{"formula": "Hg2Zn4SeTe5", "sg": "P3m1", "case": "Au at the Zn position (Au_Zn) (site 1 of 4), 1 out of 12", "xc": "TM", "calculated E_gap (HOMO-LUMO) [eV]": 0.000}
{"formula": "Li4UO5", "sg": "I4/m", "case": "H substituting for O (next to 5 Li and 1 U), 1 in 20", "xc": "r2SCAN meta-GGA", "total spin magnetic moment of the cell [μ_B]": 1, "largest local magnetic moment (spin contribution) [μ_B]": 0.842}
{"formula": "SrCa2Ga", "sg": "P4/mmm", "xc": "PET-OMat-S (machine-learned potential)", "atomic volume [Å³ per atom]": 35.9}
{"formula": "PdSbF6", "sg": "Fm-3m", "case": "Pb substituting for Sb, 1 in 4", "xc": "MS-B86bl", "density of states within about 0.4 eV of the Fermi energy [states/eV per atom]": 0.259}